DFT results

hybrid DFT (HSE06) predicts that Mn-substituted m-phase Hf0.5Zr0.5O2 (P21/c) with a Mn cation fraction of 9.38% and a compensating O-vacancy fraction of 4.69% (fully relaxed Zr15Hf14Mn3O61 supercell, one special quasi-random structure) (remark: not checked against measurements) has a one third of the trace of the optical dielectric tensor of 4.29.
hybrid DFT (HSE06) predicts that HfO2, tetragonal, S.G. P42/nmc, cation sites 12.5% Lu and 12.5% Nb (fully relaxed Hf24Lu4Nb4O64 supercell, one special quasi-random structure) (remark: not checked against measurements; the tetragonal cell is distorted, and is tetragonal only on average) has a one third of the trace of the optical dielectric tensor of 4.50.
r²SCAN+rVV10 gives Sm-substituted m-phase ZrO2 (P21/c) with a Sm cation fraction of 18.8% and a compensating O-vacancy fraction of 4.69% (fully relaxed Zr26Sm6O61 supercell, one special quasi-random structure) (remark: not checked against measurements) a one third of the trace of the optical dielectric tensor of 4.69.
hybrid DFT (HSE06) gives Hf0.5Zr0.5O2:Pb (Pca2₁, 9.38% cation-site substitution, 4.69% of O sites vacant for charge balance) (fully relaxed Zr15Hf14Pb3O61 supercell, one special quasi-random structure) (remark: not checked against measurements) a one third of the trace of the optical dielectric tensor of 4.67.
DFT-PBEsol predicts that (In, Nb) co-doped monoclinic ZrO2 (P21/c) with 3.12% In and 3.12% Nb on the cation sites (fully relaxed Zr30InNbO64 supercell, one special quasi-random structure) (remark: not checked against measurements) has a one third of the trace of the optical dielectric tensor of 5.35.
DFT (r2SCAN) gives Si-substituted HfO2 with the tetragonal P42/nmc structure and an Si cation fraction of 6.25% (coherent with the (111) plane of the polar phase at +2% biaxial strain, in its own most stable orientation, one SQS supercell (Hf30Si2O64)) (remark: not checked against measurements; the tetragonal cell is distorted, and is tetragonal only on average) a one third of the trace of the optical dielectric tensor of 4.58.
DFT (r2SCAN) predicts that monoclinic (P21/c) Hf0.5Zr0.5O2 with Ba on 6.25% of the cation sites and Ta on 12.5% of the cation sites (stress-free, one quasi-random Hf13Zr13Ta4Ba2O64 cell) (remark: not checked against measurements; the monoclinic phase is strongly distorted) has a one third of the trace of the optical dielectric tensor of 4.71.
DFT (r2SCAN) predicts that P21/c HfO2 with 50% Zr on the cation sublattice in a layered arrangement that sequentially fills neighboring cation planes normal to the polar-phase a axis (supercell of Hf16Zr16O64, σ_ij = 0 for all components) (remark: not checked against measurements) has a one third of the trace of the optical dielectric tensor of 4.70.
hybrid DFT (HSE06) gives tetragonal (P42/nmc) ZrO2 with Ge on 6.25% of the cation sites and uncompensated vacancies on 3.12% of the O sites (stress-free, one quasi-random Zr30Ge2O62 cell) (remark: not checked against measurements; the tetragonal cell is distorted, and is tetragonal only on average) a one third of the trace of the optical dielectric tensor of 4.79.
hybrid DFT (HSE06) predicts that t-Hf0.5Zr0.5O2:Eu (P42/nmc) with 18.8% Eu on the cation sublattice and 4.69% charge-compensating V_O on the O sublattice (fully relaxed Hf13Zr13Eu6O61 supercell, one special quasi-random structure) (remark: not checked against measurements; the tetragonal cell is distorted, and is tetragonal only on average; nearer to cubic than to tetragonal) has a one third of the trace of the optical dielectric tensor of 4.44.
hybrid DFT (HSE06) predicts that (Ba, W) co-doped monoclinic ZrO2 (P21/c) with 6.25% Ba and 6.25% W on the cation sites (fully relaxed Zr28Ba2W2O64 supercell, one special quasi-random structure) (remark: not checked against measurements) has a one third of the trace of the optical dielectric tensor of 4.50.
DFT (LDA) gives Ce-substituted HfO2 with the tetragonal P42/nmc structure and an Ce cation fraction of 6.25% (coherent with the (001) plane of the polar phase at 0% biaxial strain, in its own most stable orientation, one SQS supercell (Hf30Ce2O64)) (remark: not checked against measurements) a one third of the trace of the optical dielectric tensor of 5.38.